Nb2WMo (space group F-43m), neutral Nb-on-Mo antisite, 32-atom cell | r2SCAN | density of states N(E) averaged over approximately E_F ± 0.4 eV: 0.692 states/eV per atom
Li3NdBi2 (space group P-3m1), (10-10) surface, 4.0 Å film | PBEsol (remark: doubtful) | near-E_F spin polarization: 67.29 %
Al2GaIn3P3Sb3 (space group No. 25) | TM (remark: doubtful: the gap is so narrow that the bands may be inverted) | harmonic average of the effective mass of holes over crystal directions: 0.249 m_0
NiO10Se2V2 (space group No. 2), neutral antisite Ni on the Se sublattice (Ni_Se), 30 atoms/cell | r2SCAN | total magnetization of the cell: 4.001 μ_B | maximum local spin moment: 1.596 μ_B
TiMoSn (space group I4/mmm), (110) surface, 4.4 Å film | r²SCAN+D3(BJ) (remark: doubtful: it includes the strain energy of another functional's geometry) | specific surface energy: 1.93 J m⁻²
Ca4Pd3Rh (space group No. 123), neutral missing Ca atom (v_Ca), relative to the pure elements, supercell of 32 atoms | SevenNet-l3i5 (machine-learned potential) | E_form: 2.22 eV
K2O (space group No. 164) | HSE06 | calculated electronic band gap: 1.25 eV
FeLa3O6 (space group No. 36) | PBEsol | maximum local spin moment: 3.740 μ_B
CoP2W (space group No. 194) | r2SCAN (remark: doubtful) | density of states N(E) averaged over approximately E_F ± 0.2 eV: 0.412 states/eV per atom
SrInClBr2 (space group P21/m), (010) surface, 11.8 Å film | TASK | ionization potential: 6.07 eV
Ge2LaMgRh (space group No. 119), (100) surface, 6.2-Å-thick slab | HSEsol (remark: doubtful: it includes the strain energy of another functional's geometry) | specific surface energy: 1.53 J m⁻²
CoRu (space group No. 156), Ir substitutional on Co (Ir_Co) (site 3 of 5), with 20% iridium | r2SCAN | cell length a: 2.660 Å | cell parameter along the c axis: 20.67 Å | average bond length at the dopant site (12 nearest neighbors): 2.645 Å | change in cell volume per atom: 2.691 %